Calculated properties

| Compound | System | Functional | Remark | Result |
|---|---|---|---|---|
| amorphous InGaZnO4 (cooled at 3 K/ps) | Ga atom (bonded to 4 O; 3.96 Å from the defect) at an O vacancy (charge 0; the missing O was bonded to 1 In, 1 Ga and 2 Zn; nearest metals In at 1.5 Å, Ga at 1.8 Å, Zn at 2.2 Å, Zn at 2.7 Å and Ga at 3.5 Å) | r2SCAN meta-GGA | such values missed their lab check; a learned potential made the glass; includes a lasting rearrangement of the glass | quadrupole coupling C_Q of ⁷¹Ga -13.3 MHz; field-gradient asymmetry η 0.89 |
| gas-phase silylation CoCp(CO)2 + SiH4 → Co(SiH3)(CO)2 + CpH | - | ωB97M-V on a saddle from the learned potential OrbMol-v2 | not checked against measurements; DFT didn't confirm this saddle | transition-state electronic energy relative to the separated reactants (singlet path) 195.2 kJ/mol |
| substrate-free Hf0.5Zr0.5O2 film 4 cation layers thick, cut parallel to the (001) plane of the non-polar Pbcn crystal | hkl relative to a 5.0 Å × 5.7 Å × 5.2 Å cell, alternating Hf and Zr cation planes, unpassivated | one-shot HSE06 on r²SCAN+rVV10 orbitals and geometries | not checked against measurements; the k-mesh can miss a band edge | ionisation energy (mean of both faces) 7.66 eV; electron affinity (mean of both faces) 2.49 eV; computed band gap (counting any surface states) 5.2 eV |
| In2O3 (Ia-3) with Al on 3.12% of the In sites (9.5×10²⁰ cm⁻³) | periodic array of neutral dopants, site beside 6 O, at the undoped r2SCAN lattice, site symmetry -3, no spin-orbit coupling | HSE06 on r²SCAN geometries | not checked against measurements; another form is close in energy, and other methods may prefer it | shift of the valence band edge on doping (aligned at the host's cores) 0.027 eV; spectral weight kept by the valence band edge 93 %; share of the valence band edge on Al 0.1 %; shift of the conduction band edge on doping (aligned at the host's cores) 0.020 eV; spectral weight kept by the conduction band edge 100 %; share of the conduction band edge on Al 0.8 % |
| bare Ru(0001) | reaction Ru(tmm)(CO)3 → Ru(tmm)(CO)3* (between the inhibitors; Ru(tmm)(CO)3 = tricarbonyl(trimethylenemethane)ruthenium) at a full inhibitor layer of benzaldehyde (bound by benzaldehyde → C7H5O* + ½ H2; 2.5 per nm²), less one molecule per cell,, 1.57 nm² cell, gas at 10 Pa | transition-state theory on rev-vdW-DF2//r²SCAN+rVV10 | not checked against measurements; from a constrained structure, not a true saddle; the inhibitors move aside, over an unknown barrier; the top may be a constrained point on the way into the layer; with estimated vibrations | log10 of the rate constant of the reaction from the adsorbed state in s⁻¹ (250 °C) 6.7 |
| scission of SiCl2I* into SiCl2* and I* on the (011) face of PtSi terminated by Si (axes b < a < c) | - | rev-vdW-DF2 | not checked against measurements | reaction energy (each species adsorbed separately) -0.43 eV |
| gas-phase oxidative addition IrCp + SiH2Cl2 → Ir(SiH2Cl)CpCl | - | PBE0-D3(BJ)//ωB97X-D3(BJ) | the same calculation in ωB97M-V missed its lab check on transition metals' reaction enthalpies; strong spin-orbit coupling is left out | reaction enthalpy at 298 K -319.0 kJ/mol |
| SiO2/Si(001) stack (structure 3) | regular Si-Si bond with added H (charge -1; 0.5 Å into the Si from the interface; nearest its centre are Si at 0.7 Å, O at 1.2 Å and O at 1.9 Å) in a stack | PBEsol on HSE06 geometries | atoms' shifts narrowly missed their lab check; one small model of the interface; the passivant doesn't stay bonded at the defect; the named bond stays whole, and another breaks | initial-state Si 2p binding-energy shift caused by the defect (one atom 0.7 Å from the defect's centre) -0.29 eV; initial-state O 1s binding-energy shift caused by the defect (one atom 1.2 Å from the defect's centre) -0.31 eV; initial-state O 1s binding-energy shift caused by the defect (one atom 1.9 Å from the defect's centre) -0.33 eV; initial-state Si 2p binding-energy shift caused by the defect (one atom 2.3 Å from the defect's centre) -0.67 eV; initial-state Si 2p binding-energy shift caused by the defect (one atom 3.0 Å from the defect's centre) -0.26 eV; initial-state Si 2p binding-energy shift caused by the defect (one atom 3.1 Å from the defect's centre) -1.35 eV |